Computed values

r2SCAN meta-GGA gives Zn-Ta codoped zincblende AlN with 16.7% and 8.33% of the cations replaced, respectively (stress-free, one quasi-random Al36Zn8Ta4N48 cell) (remark: not checked against measurements) a lattice constant a of 4.449 Å. PBE0-D3(BJ)//ωB97X-D3(BJ) predicts that SnO⁻ formation through loss of neutral OH in DEA to gaseous SnO(OH) (remark: not checked against measurements) has a thermochemical threshold at 0 K of 1.27 eV. transition-state theory on r2SCAN+rVV10 predicts that the reaction Si-N + H2 → Si-H + H-N of one molecule with one Si-N bond in amorphous SiOCN network in which 11% of the atoms are hydrogen (simulation cell Si40O40N18C10H14) (at one 1.73 Å bond picked as typical, with the attacked Si bonded to 2 O, 1 N and 1 C, and the leaving N to 3 Si at angles of 116° and 118° to the bond) (remark: not checked against measurements; the glass is a bond-switching model; may be several orders of magnitude too high; the attacked bond doesn't fully break; no tunnelling or back reaction) has a log₁₀ of the elementary-step rate constant in s⁻¹ once the molecule has reached the bond, at 25 °C of -37.9 and a reaction rate per bond at 25 °C in equilibrium with a gas reservoir at 1 bar (log10 of the value in s⁻¹) of -39.4. PBE0-D3(BJ)//ωB97X-D3(BJ) gives the reaction WCl5(g) + Si2H6(g) → W(SiH3)Cl4(g) + SiH3Cl(g) (remark: not checked against measurements; strong spin-orbit coupling is left out) an enthalpy of reaction at 298 K of -12.4 kJ/mol.